Within r²SCAN molecular dynamics, a recoiling Si atom in SiO2 (α-quartz structure, bonded to 4 O, 180-atom cell at 0 K, kicked about 3° off the line of one of its bonds, away from that neighbour, 66° from pointing at a bonded neighbour, 68° from the c axis, on a line that passes 1.4 Å from the Si atom 4.7 Å ahead) is found to have a farthest excursion of the struck atom (after a recoil of 11.9 eV) of 1.86 Å, a farthest excursion of the struck atom (after a recoil of 14.3 eV) of 2.03 Å, a farthest excursion of the struck atom (after a recoil of 17.2 eV) of 2.24 Å, a farthest excursion of the struck atom (after a recoil of 20.6 eV) of 2.52 Å, a farthest excursion of the struck atom (after a recoil of 24.8 eV) of 2.93 Å and a farthest excursion of the struck atom (after a recoil of 29.7 eV) of 3.50 Å.

Within r²SCAN molecular dynamics, a recoiling O atom in HfO2 (monoclinic baddeleyite structure, axes a < b < c, β = 99°, bonded to 4 Hf, 192-atom cell at 0 K, kicked about 3° off [-100], 43° from pointing at a bonded neighbour, on a line that passes 1.2 Å from the O atom 2.2 Å ahead) (remark: may be off, as a trajectory didn't conserve energy well) is found to have a farthest excursion of the struck atom (after a recoil of 20.6 eV) of 3.71 Å.

Within r²SCAN molecular dynamics, a recoiling Al atom in AlN in P63mc (wurtzite structure, bonded to 4 N, 192-atom cell at 0 K, kicked along [0.91 -0.22 -0.69 -1], 48° from pointing at a bonded neighbour, on a line that passes 0.9 Å from the N atom 4.3 Å ahead) is found to have a farthest excursion of the struck atom (after a recoil of 35.7 eV) of 3.42 Å, a farthest excursion of the struck atom (after a recoil of 39.1 eV) of 3.72 Å and a farthest excursion of the struck atom (after a recoil of 42.8 eV) of 4.70 Å.

Within r²SCAN molecular dynamics, a recoiling Mg atom in MgO in Fm-3m, #225 (bonded to 6 O, 184-atom cell at 0 K, kicked along [0.39 -0.47 -1], 32° from pointing at a bonded neighbour, on a line that passes 1.1 Å from the O atom 1.8 Å ahead) is found to have a farthest excursion of the struck atom (after a recoil of 35.7 eV) of 2.45 Å, a farthest excursion of the struck atom (after a recoil of 42.8 eV) of 2.69 Å, a farthest excursion of the struck atom (after a recoil of 51.4 eV) of 3.22 Å, a farthest excursion of the struck atom (after a recoil of 56.3 eV) of 3.51 Å and a farthest excursion of the struck atom (after a recoil of 61.6 eV) of 4.54 Å.

Within r²SCAN molecular dynamics, a recoiling Ge atom in SiGe in F-43m, #216 (bonded to 4 Si, 144-atom cell at 0 K, kicked about 3° off [100], 52° from pointing at a bonded neighbour, on a line that passes 1.8 Å from the Si atom 4.2 Å ahead) is found to have a farthest excursion of the struck atom (after a recoil of 6.91 eV) of 1.65 Å, a farthest excursion of the struck atom (after a recoil of 8.29 eV) of 2.08 Å, a farthest excursion of the struck atom (after a recoil of 9.95 eV) of 2.78 Å, a farthest excursion of the struck atom (after a recoil of 11.9 eV) of 3.29 Å, a farthest excursion of the struck atom (after a recoil of 14.3 eV) of 3.65 Å and a farthest excursion of the struck atom (after a recoil of 15.7 eV) of 3.94 Å.

Within r²SCAN molecular dynamics, a recoiling Si atom in Si in Fd-3m, #227 (bonded to 4 Si, 144-atom cell at 0 K, kicked about 3° off [110], 37° from pointing at a bonded neighbour, on a line that passes 0.2 Å from the Si atom 3.8 Å ahead) is found to have a farthest excursion of the struck atom (after a recoil of 6.91 eV) of 1.81 Å, a farthest excursion of the struck atom (after a recoil of 8.29 eV) of 2.21 Å, a farthest excursion of the struck atom (after a recoil of 9.95 eV) of 2.60 Å, a farthest excursion of the struck atom (after a recoil of 11.9 eV) of 3.01 Å, a farthest excursion of the struck atom (after a recoil of 13.1 eV) of 3.28 Å and a farthest excursion of the struck atom (after a recoil of 14.3 eV) of 4.87 Å.

A recoiling As atom in GaAs in F-43m, #216 (bonded to 4 Ga, 144-atom cell at 0 K, kicked along [0.32 -0.48 1], 26° from pointing at a bonded neighbour, on a line that passes 1.1 Å from the Ga atom 2.2 Å ahead) was studied in r²SCAN molecular dynamics, where its farthest excursion of the struck atom (after a recoil of 6.91 eV) equals 1.09 Å, its farthest excursion of the struck atom (after a recoil of 8.29 eV) equals 1.25 Å, its farthest excursion of the struck atom (after a recoil of 9.95 eV) equals 1.47 Å, its farthest excursion of the struck atom (after a recoil of 11.9 eV) equals 1.80 Å, its farthest excursion of the struck atom (after a recoil of 14.3 eV) equals 2.35 Å and its farthest excursion of the struck atom (after a recoil of 15.7 eV) equals 2.60 Å.

A recoiling Al atom in Al2O3 (corundum structure, bonded to 6 O, 190-atom cell at 0 K, kicked along [1 -0.12 -0.88 -0.05], 38° from pointing at a bonded neighbour, on a line that passes 0.8 Å from the Al atom 2.7 Å ahead) was studied in r²SCAN molecular dynamics, where its farthest excursion of the struck atom (after a recoil of 88.7 eV) equals 3.21 Å.

A recoiling Si atom in SiC in P63mc (4H polytype, on one of the polytype's inequivalent sites, bonded to 4 C, 192-atom cell at 0 K, kicked along [0 1 -1 0.21], 68° from pointing at a bonded neighbour, on a line that passes 1.7 Å from the Si atom 2.6 Å ahead) was studied in r²SCAN molecular dynamics, where its farthest excursion of the struck atom (after a recoil of 11.9 eV) equals 1.69 Å, its farthest excursion of the struck atom (after a recoil of 14.3 eV) equals 1.90 Å, its farthest excursion of the struck atom (after a recoil of 17.2 eV) equals 2.15 Å, its farthest excursion of the struck atom (after a recoil of 20.6 eV) equals 2.47 Å, its farthest excursion of the struck atom (after a recoil of 22.6 eV) equals 2.71 Å and its farthest excursion of the struck atom (after a recoil of 24.8 eV) equals 3.88 Å.

Within r²SCAN molecular dynamics, a recoiling N atom in Si3N4 (β-Si3N4 structure, on a threefold axis, bonded to 3 Si, 182-atom cell at 0 K, kicked along [-0.17 -0.01 0.19 -1], 70° from pointing at a bonded neighbour, on a line that passes 1.2 Å from the N atom 3.8 Å ahead) is found to have a farthest excursion of the struck atom (after a recoil of 11.9 eV) of 1.50 Å, a farthest excursion of the struck atom (after a recoil of 14.3 eV) of 1.78 Å, a farthest excursion of the struck atom (after a recoil of 15.7 eV) of 2.88 Å and a farthest excursion of the struck atom (after a recoil of 17.2 eV) of 3.13 Å.

Within r²SCAN molecular dynamics, a recoiling C atom in C in Fd-3m, #227 (bonded to 4 C, 184-atom cell at 0 K, kicked along [-1 -0.52 -0.09], 43° from pointing at a bonded neighbour, on a line that passes 0.8 Å from the C atom 2.4 Å ahead) is found to have a farthest excursion of the struck atom (after a recoil of 11.9 eV) of 0.88 Å, a farthest excursion of the struck atom (after a recoil of 17.2 eV) of 1.21 Å, a farthest excursion of the struck atom (after a recoil of 20.6 eV) of 1.47 Å, a farthest excursion of the struck atom (after a recoil of 24.8 eV) of 1.81 Å, a farthest excursion of the struck atom (after a recoil of 29.7 eV) of 2.16 Å and a farthest excursion of the struck atom (after a recoil of 35.7 eV) of 2.47 Å.

A recoiling N atom in Si2N2O (sinoite structure, axes c < b < a, bonded to 3 Si, 200-atom cell at 0 K, kicked along [0.34 0.45 -1], 51° from pointing at a bonded neighbour, on a line that passes 1.3 Å from the Si atom 1.1 Å ahead) was studied in r²SCAN molecular dynamics, where its farthest excursion of the struck atom (after a recoil of 11.9 eV) equals 1.54 Å, its farthest excursion of the struck atom (after a recoil of 14.3 eV) equals 1.82 Å, its farthest excursion of the struck atom (after a recoil of 15.7 eV) equals 2.06 Å and its farthest excursion of the struck atom (after a recoil of 17.2 eV) equals 3.94 Å.